Calculated properties

Task: estimate the transition-state theory on r2SCAN+rVV10 (no better than guessing on published processes) result for the initial uptake of SiHCl3 with no inhibitor on adsorbate-free Si(100) with dimers buckled in a p(2×2) pattern relative to a-Al$_2$O$_3$ (OH coverage 7.2 nm⁻²) (precursor gas at 10 Pa) (remark: this method missed its lab check on sticking probabilities; first steps on ideal surfaces, not a film's selectivity; one patch of a glass that a learned potential made; the slab has a lower form; this approach missed its lab check on selectivity).
Answer: log10 of the uptake rate on bare Si over that on Al2O3 (400 °C) -2.8, log10 of the uptake rate on bare Si over that on Al2O3 (500 °C) -2.8 and log10 of the uptake rate on bare Si over that on Al2O3 (600 °C) -2.9